DFT results

Within B2GP-PLYP-D3(BJ)//ωB97X-D3(BJ), gaseous InCl2(NMe2) (name: dichloro(dimethylamido)indium) (remark: not checked against measurements) is found to have a vertical ionization energy of 8.55 eV, an adiabatic ionization energy of 8.04 eV, a vertical electron affinity of 0.45 eV, an adiabatic electron affinity of 1.79 eV and an anion vertical detachment energy of 2.60 eV.